{"formula": "AlC3Nb4 MAX phase", "xc": "r2SCAN", "resistivity at 300 K of a square wire 8 nm wide in r2SCAN, with any correction for spin-orbit coupling [μΩ cm]": 53.6, "Drude lifetime of the electrons at 300 K in r2SCAN, with any correction for spin-orbit coupling [fs]": 12.3, "phonon-limited resistivity at 77 K by Ziman's formula in r2SCAN, with any correction for spin-orbit coupling [μΩ cm]": 4.09, "plasma energy in r2SCAN, with any correction for spin-orbit coupling [eV]": 3.06, "rise of the phonon-limited resistivity with temperature at 300 K in r2SCAN, with any correction for spin-orbit coupling [% per K]": 0.424, "ratio of the highest to the lowest resistivity by direction in r2SCAN, with any correction for spin-orbit coupling": 2.40}
{"formula": "Zr3SiC", "sg": "Cmcm", "xc": "r2SCAN", "resistivity at 300 K of a square wire 8 nm wide in r2SCAN, with any correction for spin-orbit coupling [μΩ cm]": 25.7, "Drude lifetime of the electrons at 300 K in r2SCAN, with any correction for spin-orbit coupling [fs]": 10.6, "phonon-limited resistivity at 77 K by Ziman's formula in r2SCAN, with any correction for spin-orbit coupling [μΩ cm]": 3.57, "plasma energy in r2SCAN, with any correction for spin-orbit coupling [eV]": 3.81, "rise of the phonon-limited resistivity with temperature at 300 K in r2SCAN, with any correction for spin-orbit coupling [% per K]": 0.398, "ratio of the highest to the lowest resistivity by direction": 2.80}
{"formula": "tetragonal N4OTi8", "sg": "P-4m2", "xc": "r2SCAN", "resistivity at 300 K of a square wire 8 nm wide in r2SCAN, with any correction for spin-orbit coupling [μΩ cm]": 95.9, "Drude lifetime of the electrons at 300 K in r2SCAN, with any correction for spin-orbit coupling [fs]": 6.7, "phonon-limited resistivity at 77 K by Ziman's formula in r2SCAN, with any correction for spin-orbit coupling [μΩ cm]": 9.13, "plasma energy in r2SCAN, with any correction for spin-orbit coupling [eV]": 2.92, "rise of the phonon-limited resistivity with temperature at 300 K in r2SCAN, with any correction for spin-orbit coupling [% per K]": 0.419, "ratio of the highest to the lowest resistivity by direction in r2SCAN, with any correction for spin-orbit coupling": 1.17}
{"formula": "tetragonal AgPd4Pr", "sg": "P4/mmm", "case": "spin-orbit: if heavy", "xc": "r2SCAN", "resistivity at 300 K of a square wire 8 nm wide in r2SCAN, with any correction for spin-orbit coupling [μΩ cm]": 35.1}
{"formula": "Ba2Cu6P3", "sg": "P-62m", "xc": "r2SCAN", "resistivity at 300 K of a square wire 8 nm wide in r2SCAN, with any correction for spin-orbit coupling [μΩ cm]": 24.9, "Drude lifetime of the electrons at 300 K in r2SCAN, with any correction for spin-orbit coupling [fs]": 28.3, "phonon-limited resistivity at 77 K by Ziman's formula in r2SCAN, with any correction for spin-orbit coupling [μΩ cm]": 5.79, "plasma energy in r2SCAN, with any correction for spin-orbit coupling [eV]": 2.39, "rise of the phonon-limited resistivity with temperature at 300 K in r2SCAN, with any correction for spin-orbit coupling [% per K]": 0.353, "ratio of the highest to the lowest resistivity by direction in r2SCAN, with any correction for spin-orbit coupling": 14.15}
{"formula": "hexagonal NTc2", "sg": "P63/mmc", "xc": "r2SCAN", "resistivity at 300 K of a square wire 8 nm wide in r2SCAN, with any correction for spin-orbit coupling [μΩ cm]": 28.6, "Drude lifetime of the electrons at 300 K in r2SCAN, with any correction for spin-orbit coupling [fs]": 6.8, "phonon-limited resistivity at 77 K by Ziman's formula in r2SCAN, with any correction for spin-orbit coupling [μΩ cm]": 2.15, "plasma energy in r2SCAN, with any correction for spin-orbit coupling [eV]": 5.35, "rise of the phonon-limited resistivity with temperature at 300 K in r2SCAN, with any correction for spin-orbit coupling [% per K]": 0.422, "ratio of the highest to the lowest resistivity by direction in r2SCAN, with any correction for spin-orbit coupling": 1.14}
{"formula": "B2 AgMg", "case": "spin-orbit: if heavy", "xc": "r2SCAN", "resistivity at 300 K of a square wire 8 nm wide in r2SCAN, with any correction for spin-orbit coupling [μΩ cm]": 12.9}
{"formula": "tetragonal GeNi5Zn2", "sg": "I4/mmm", "xc": "r2SCAN", "resistivity at 300 K of a square wire 8 nm wide in r2SCAN, with any correction for spin-orbit coupling [μΩ cm]": 19.7, "Drude lifetime of the electrons at 300 K [fs]": 15.7, "phonon-limited resistivity at 77 K by Ziman's formula in r2SCAN, with any correction for spin-orbit coupling [μΩ cm]": 2.27, "plasma energy in r2SCAN [eV]": 4.83, "rise of the phonon-limited resistivity with temperature at 300 K in r2SCAN, with any correction for spin-orbit coupling [% per K]": 0.358, "ratio of the highest to the lowest resistivity by direction in r2SCAN, with any correction for spin-orbit coupling": 1.49}
{"formula": "tetragonal Cu2Si2Sr", "sg": "I4/mmm", "xc": "r2SCAN", "resistivity at 300 K of a square wire 8 nm wide in r2SCAN, with any correction for spin-orbit coupling [μΩ cm]": 18.5, "Drude lifetime of the electrons at 300 K in r2SCAN, with any correction for spin-orbit coupling [fs]": 14.3, "phonon-limited resistivity at 77 K by Ziman's formula in r2SCAN, with any correction for spin-orbit coupling [μΩ cm]": 1.32, "plasma energy in r2SCAN [eV]": 5.83, "rise of the phonon-limited resistivity with temperature at 300 K in r2SCAN, with any correction for spin-orbit coupling [% per K]": 0.384, "ratio of the highest to the lowest resistivity by direction in r2SCAN, with any correction for spin-orbit coupling": 1.52}
{"formula": "monoclinic N5Ti4", "sg": "C2/m", "case": "spin-orbit: if heavy", "xc": "r2SCAN", "resistivity at 300 K of a square wire 8 nm wide in r2SCAN, with any correction for spin-orbit coupling [μΩ cm]": 61.1}
{"formula": "monoclinic Al3Ca2Ge", "sg": "Cm", "case": "spin-orbit: if heavy", "xc": "r2SCAN", "resistivity at 300 K of a square wire 8 nm wide in r2SCAN, with any correction for spin-orbit coupling [μΩ cm]": 56.0}
{"formula": "Sr3Zn3Al", "sg": "Cmcm", "case": "spin-orbit: if heavy", "xc": "r2SCAN", "resistivity at 300 K of a square wire 8 nm wide in r2SCAN, with any correction for spin-orbit coupling [μΩ cm]": 47.5}
{"formula": "orthorhombic As2Pd4Sr", "sg": "Cmmm", "case": "spin-orbit: if heavy", "xc": "r2SCAN", "resistivity at 300 K of a square wire 8 nm wide in r2SCAN, with any correction for spin-orbit coupling [μΩ cm]": 58.4}
{"formula": "hexagonal InLaPd2", "sg": "P63/mmc", "xc": "r2SCAN", "resistivity at 300 K of a square wire 8 nm wide in r2SCAN, with any correction for spin-orbit coupling [μΩ cm]": 27.8, "Drude lifetime of the electrons at 300 K in r2SCAN, with any correction for spin-orbit coupling [fs]": 10.8, "phonon-limited resistivity at 77 K by Ziman's formula in r2SCAN, with any correction for spin-orbit coupling [μΩ cm]": 4.25, "plasma energy in r2SCAN, with any correction for spin-orbit coupling [eV]": 4.76, "rise of the phonon-limited resistivity with temperature at 300 K in r2SCAN, with any correction for spin-orbit coupling [% per K]": 0.343, "ratio of the highest to the lowest resistivity by direction": 2.57}
{"formula": "LaIn4", "sg": "Imma", "xc": "r2SCAN", "resistivity at 300 K of a square wire 8 nm wide in r2SCAN, with any correction for spin-orbit coupling [μΩ cm]": 45.9, "Drude lifetime of the electrons at 300 K [fs]": 7.9, "phonon-limited resistivity at 77 K by Ziman's formula in r2SCAN, with any correction for spin-orbit coupling [μΩ cm]": 8.30, "plasma energy in r2SCAN [eV]": 4.02, "rise of the phonon-limited resistivity with temperature at 300 K in r2SCAN, with any correction for spin-orbit coupling [% per K]": 0.342, "ratio of the highest to the lowest resistivity by direction in r2SCAN, with any correction for spin-orbit coupling": 1.50}
{"formula": "orthorhombic La3OZn", "sg": "Imma", "xc": "r2SCAN", "resistivity at 300 K of a square wire 8 nm wide in r2SCAN, with any correction for spin-orbit coupling [μΩ cm]": 108.6, "Drude lifetime of the electrons at 300 K in r2SCAN, with any correction for spin-orbit coupling [fs]": 6.0, "phonon-limited resistivity at 77 K by Ziman's formula [μΩ cm]": 19.63, "plasma energy in r2SCAN, with any correction for spin-orbit coupling [eV]": 2.97, "rise of the phonon-limited resistivity with temperature at 300 K in r2SCAN, with any correction for spin-orbit coupling [% per K]": 0.348, "ratio of the highest to the lowest resistivity by direction in r2SCAN, with any correction for spin-orbit coupling": 1.13}